Calculated properties

We ran r²SCAN + SOC on Heusler InPd2Lu (geometry optimized at the r²SCAN level) and found that its ballistic conductance per area (across the (001) plane) is 0.695 ×10¹⁵ S/m², its ballistic conductance per area (across the (110) plane) is 0.739 ×10¹⁵ S/m² and its ballistic conductance per area (across the (111) plane) is 0.781 ×10¹⁵ S/m².
When the electron-attachment-induced dissociation of vapor-phase CH2FCH=CH2 into CHFCHCH2⁻ and neutral H (parent molecule: 3-fluoropropene) is calculated with PBE0-D3(BJ)//ωB97X-D3(BJ) (remark: not checked against measurements), the thermochemical threshold energy at 0 K is 2.93 eV.
We ran DFT-LDA on wurtzite AlN with 50% Sc on the cation sublattice, the Sc atoms occupying only every other basal plane (Al24Sc24N48 cell relaxed to zero stress, spatially uniform P reversal passing through the layered hexagonal configuration) and found that its spontaneous polarization (half the charge switched along c) is 103.1 μC/cm².
When the band of the antisymmetric C-H stretch of CH3 bonded to Si (4 modes per cell) at the reacting site after the step N-H* + SiMe2(NMe2)2 → N-SiMe2(NMe2)* + HNMe2 on β-Si3N4(0001) with 6.0 NH2 and 6.0 NH per nm² (1.5 nm² cell) is calculated with rev-vdW-DF2 (remark: the product may have lower forms), the mean length of the stretching bonds is 1.103 Å.